Calculated properties

| crystal | space group | case | method | remark | calculated band gap [eV] | measured |
|---|---|---|---|---|---|---|
| MgPtCuTl | F-43m, cubic | - | DFT-HSE06 | - | 0.00 | - |
| Li2AgInCl6 | R3, rhombohedral | - | DFT-HSE06 | - | 3.70 | - |
| WMo2STe5 | Cm, monoclinic | - | DD-r²SCANH | - | 1.20 | - |
| LaSr2Ca3 | P4/mmm, tetragonal | - | MS-PBEl | - | 0.00 | - |
| BeInAlSe4 | I-4, tetragonal | - | DFT-r2SCAN | - | 2.08 | - |
| V3S2 | I4/mmm | at 1.5 GPa | HSE12s | - | 0.00 | - |
| CaRhSi3 | I4mm, tetragonal | on the lattice of CaRhGe3 | DFT-HSE06 | - | 0.00 | - |
| TaFePtPd | I-4m2, tetragonal | - | LDA (VWN) | - | 0.00 | - |
| SiSn | P-6m2 | +1.6% biaxial strain in the (0001) plane | B3PW91 | - | 0.80 | - |
| Bi4O4TeS | Cmmm | - | DFT-PBEsol | doubtful: it relaxed to a cell whose proportions differ from the given one's by over 8% | 0.22 | - |
| Ba2MgTeO6 | Fm-3m, cubic | - | DFT-r2SCAN | - | 2.88 | - |
| Mg2Zn3O5 | I-4m2, tetragonal | at 6 GPa | r²SCAN0 | - | 4.29 | Zn0.6Mg0.4O (alloy, wurtzite, P63mc): optical gap = 4.35 eV (film, 298 K, approximate, excitonic absorption edge, barrier layers, optical transmittance) |